DFT results

crystal, space group, theory, bulk elastic modulus [GPa]
ZnPbS2, Pmn21, DFT (LDA), 28
CuPdLa2Ge2, P-6m2, DFT (PBEsol), 88